{"compound": "Ca2Cu3Sb", "space_group": "R-3m", "system": "in the unit cell of Ca2Pd3Sb", "method": "r²SCAN", "mean distance to the nearest neighbour [Å]": 2.870, "mean distance from the Cu site to its 12 nearest neighbours [Å]": 3.020}
{"compound": "Nb2Pd2LiAg", "space_group": "Amm2", "system": "in the unit cell of Zr2Pd2LiAg", "method": "r²SCAN", "mean distance to the nearest neighbour [Å]": 2.806, "mean distance from the Nb site to its 10 nearest neighbours [Å]": 2.875}
{"compound": "BaMg2Cu", "space_group": "R3m", "system": "in the unit cell of BaMg2Au", "method": "r²SCAN", "mean distance to the nearest neighbour [Å]": 2.944, "mean distance from the Cu site to its 7 nearest neighbours [Å]": 2.912}
{"compound": "SrScCuTe3", "space_group": "Cmcm", "system": "in the unit cell of BaScCuTe3", "method": "r²SCAN", "mean distance to the nearest neighbour [Å]": 2.822, "mean distance from the Sr site to its 10 nearest neighbours [Å]": 3.619}
{"compound": "Hg2Zn4TeSSe4", "space_group": "C2", "system": "+2.4% shear strain between [100] and [010]", "method": "HSE", "mean distance to the nearest neighbour [Å]": 2.481, "shortest distance from S to its first shell of neighbours [Å]": 2.349, "longest distance from S to its first shell of neighbours [Å]": 2.614}
{"compound": "MgPdCuGa", "space_group": "F-43m", "system": "in the unit cell of MgPdCuSi", "method": "r²SCAN", "mean distance to the nearest neighbour [Å]": 2.617, "mean distance from the Ga site to its 8 nearest neighbours [Å]": 2.617}
{"compound": "IrCd2", "space_group": "Fm-3m", "method": "r²SCAN", "mean distance to the nearest neighbour [Å]": 2.737, "lattice constant a [Å]": 6.321, "mean distance from the Cd site to its 4 nearest neighbours [Å]": 2.737}
{"compound": "PbSnSSe", "space_group": "R3m", "system": "(0001) in-plane biaxial strain of -3%, no out-of-plane cell relaxation", "method": "r²SCAN", "remark": "doubtful", "mean distance to the nearest neighbour [Å]": 2.901, "shortest distance from S to its first shell of neighbours [Å]": 2.858, "longest distance from S to its first shell of neighbours [Å]": 2.943}
{"compound": "wolframite-type MgWO4", "space_group": "P2/c", "system": "+2% biaxial strain in the (001) plane, other dimensions held", "method": "HSE", "mean distance to the nearest neighbour [Å]": 1.874, "shortest distance from O to its first shell of neighbours [Å]": 1.787, "longest distance from O to its first shell of neighbours [Å]": 2.154}
{"compound": "Al5N2P2As", "space_group": "R3m", "system": "-3% uniaxial strain along [1-100], other dimensions held", "method": "r²SCAN", "mean distance to the nearest neighbour [Å]": 2.095, "shortest distance from P to its first shell of neighbours [Å]": 2.250, "longest distance from P to its first shell of neighbours [Å]": 2.330}
{"compound": "MnRe3Ga4Si4", "space_group": "I4mm", "system": "+3% uniaxial strain along [110], other dimensions held", "method": "r²SCAN", "mean distance to the nearest neighbour [Å]": 2.542, "shortest distance from Ga to its first shell of neighbours [Å]": 2.579, "longest distance from Ga to its first shell of neighbours [Å]": 3.255}
{"compound": "SiGe9", "space_group": "I-4m2", "system": "uniaxial strain ∥ [110]: +1.6%, transverse dimensions constant", "method": "HSE", "mean distance to the nearest neighbour [Å]": 2.459, "shortest distance from Ge to its first shell of neighbours [Å]": 2.435, "longest distance from Ge to its first shell of neighbours [Å]": 2.472}
{"compound": "Ti3Co", "space_group": "Immm", "system": "[100]–[001] shear strain: +3%", "method": "r²SCAN", "mean distance to the nearest neighbour [Å]": 2.524, "shortest distance from Ti to its first shell of neighbours [Å]": 2.476, "longest distance from Ti to its first shell of neighbours [Å]": 3.250}
{"compound": "CuIn2AsSe2", "space_group": "I-4m2", "system": "(001) in-plane biaxial strain of +3%, no out-of-plane cell relaxation", "method": "r²SCAN", "mean distance to the nearest neighbour [Å]": 2.583, "shortest distance from In to its first shell of neighbours [Å]": 2.669, "longest distance from In to its first shell of neighbours [Å]": 2.687}
{"compound": "Ba2Sc2O5", "space_group": "P4/mmm", "system": "in the unit cell of Ba2In2O5", "method": "r²SCAN", "mean distance to the nearest neighbour [Å]": 2.250, "mean distance from the Sc site to its 5 nearest neighbours [Å]": 2.102}
{"compound": "AlSb", "space_group": "F-43m", "system": "[110]–[001] shear strain: +0.75%", "method": "HSE", "mean distance to the nearest neighbour [Å]": 2.667, "shortest distance from Al to its first shell of neighbours [Å]": 2.667, "longest distance from Al to its first shell of neighbours [Å]": 2.675}